Computed values

| Compound | Case | Functional | Remark | Result |
|---|---|---|---|---|
| Mn-doped ZnO (P63mc, 2.78% of Zn sites substituted, 1.2×10²¹ cm⁻³) | periodic neutral impurities, r2SCAN lattice of the undoped host, spin-orbit coupling neglected | TASK on r2SCAN geometries | not checked against measurements; the valence band edge is ill-defined | doping-induced energy shift of the lowest VBM sublevel, majority spin -0.092 eV; spectral weight carried by the lowest level split from the top of the valence band, for majority spin 74 %; dopant-induced shift ΔE of the second-lowest sublevel of the majority-spin valence-band edge 0.689 eV; spectral weight of the 2nd-lowest sublevel of the split VB edge for majority spin 21 % |
| cubic diamond (Fd-3m) with 1.56% substitution of C by Te (dopant density 2.8×10²¹ cm⁻³) | neutral dopants in a periodic supercell, lattice constants fixed at the undoped r2SCAN values, 3m site symmetry, without SOC | r²SCAN | not checked against measurements; another form is close in energy, and other methods may prefer it | doping shift ΔE_v of the lowest-energy component of the split VB edge 0.071 eV; spectral weight carried by the lowest component of the split valence band maximum 60 %; energy of the second-lowest VBM-derived level in the doped crystal relative to the undoped VBM 0.122 eV; spectral weight of the second-lowest sublevel of the split valence band edge 30 % |
| In₂O₃ (Ia-3) at a substitutional B doping level of 1.9×10²¹/cm³ (6.25% of In positions) | ordered neutral dopants, site CN = 6 (O neighbors), undoped-host lattice (r2SCAN), site sym. 1, w/o SOC | TASK on r2SCAN geometries | not checked against measurements; another form is close in energy, and other methods may prefer it | doping shift ΔE_v of the lowest-energy component of the split VB edge -0.016 eV; spectral weight carried by the lowest component of the split valence band maximum 16 %; energy of the second-lowest VBM-derived level in the doped crystal relative to the undoped VBM 0.084 eV; spectral weight of the second-lowest sublevel of the split valence band edge 36 %; shift on doping of the third-lowest level of the split valence band edge 0.326 eV; SW of the third-lowest valence-band-edge sublevel 8 % |
| heavily B-doped In₂O₃ (Ia-3) with 3.12% substitution on the In sublattice (9.5×10²⁰ cm⁻³) | ordered neutral dopants, site CN = 6 (O neighbors), undoped-host lattice (r2SCAN), site sym. 1, w/o SOC | r²SCAN | not checked against measurements; another form is close in energy, and other methods may prefer it | doping shift ΔE_v of the lowest-energy component of the split VB edge -0.165 eV; spectral weight carried by the lowest component of the split valence band maximum 32 %; energy of the second-lowest VBM-derived level in the doped crystal relative to the undoped VBM 0.092 eV; spectral weight of the second-lowest sublevel of the split valence band edge 45 % |
| SiGe (F-43m) with a substitutional zinc concentration of 1.5×10²¹ cm⁻³ (6.25% of the silicon sublattice) | periodically doped ordered alloy, neutral impurities, r2SCAN cell parameters from before doping, excluding SOC | TASK on r2SCAN geometries | not checked against measurements | doping shift ΔE_v of the lowest-energy component of the split VB edge -0.909 eV; spectral weight carried by the lowest component of the split valence band maximum 14 %; energy of the second-lowest VBM-derived level in the doped crystal relative to the undoped VBM 0.427 eV; spectral weight of the second-lowest sublevel of the split valence band edge 83 % |
| AlP (F-43m) with a substitutional magnesium concentration of 1.5×10²¹ cm⁻³ (6.25% of the aluminum sublattice) | periodic neutral impurities, r2SCAN lattice of the undoped host, spin-orbit coupling neglected | r²SCAN | not checked against measurements | doping shift ΔE_v of the lowest-energy component of the split VB edge -0.514 eV; spectral weight carried by the lowest component of the split valence band maximum 9 %; energy of the second-lowest VBM-derived level in the doped crystal relative to the undoped VBM 0.120 eV; spectral weight of the second-lowest sublevel of the split valence band edge 90 % |
| Zn₂SnO₄ (P₄₁₂₂) doped with Ti on 3.12% of the Zn sites (7.7×10²⁰ cm⁻³) | charge-neutral periodic doping, site bonded to 6 oxygen atoms, cell fixed to the undoped r2SCAN lattice, no spin-orbit interaction | LAK on r2SCAN geometries | not checked against measurements | doping-induced energy shift of the lowest VBM sublevel, majority spin -0.235 eV; spectral weight carried by the lowest level split from the top of the valence band, for majority spin 7 %; dopant-induced shift ΔE of the second-lowest sublevel of the majority-spin valence-band edge -0.005 eV; spectral weight of the 2nd-lowest sublevel of the split VB edge for majority spin 83 % |
| heavily I-doped In₂O₃ (Ia-3) with 1.04% substitution on the O sublattice (4.8×10²⁰ cm⁻³) | periodic neutral impurities, r2SCAN lattice of the undoped host, spin-orbit coupling neglected | LAK on r2SCAN geometries | not checked against measurements | doping shift ΔE_v of the lowest-energy component of the split VB edge -0.029 eV; spectral weight carried by the lowest component of the split valence band maximum 88 %; energy of the second-lowest VBM-derived level in the doped crystal relative to the undoped VBM 0.068 eV; spectral weight of the second-lowest sublevel of the split valence band edge 7 % |